compound; symmetry; system; theory; remark; result
rhombohedral LaAlO3; R-3c, rhombohedral; nearest-neighbor v_O–H_i pair; DFT (r2SCAN); the atom fills the vacancy; metastable (+2/+1) CTL above the VBM -0.74 eV
quartz (SiO2); P3221, trigonal; nearest-neighbor Al_Si–C_O pair; DFT (r2SCAN); -; metastable (+2/+1) CTL above the VBM 1.15 eV
β-Ga2O3; C2/m, monoclinic; nearest-neighbor v_O–v_O pair; hybrid DFT (HSE06); -; "metastable (+3/+2) CTL above the VBM 1.40 eV; metastable (+3/+2) CTL below the CBM 2.80 eV; metastable (+2/+1) CTL above the VBM 3.45 eV; metastable (+2/+1) CTL below the CBM 0.75 eV; metastable (+1/0) CTL above the VBM 2.43 eV; metastable donor ionization energy (+1/0) 1.76 eV"
theta-Al2O3; -; nearest-neighbor Hf_Al–v_O pair; hybrid DFT (HSE06); "Hf_Al–v_O(+3) is lower with its parts further apart; Hf_Al–v_O(+2) is lower with its parts further apart"; "metastable (+3/+2) CTL above the VBM 2.94 eV; metastable (+3/+2) CTL below the CBM 3.64 eV"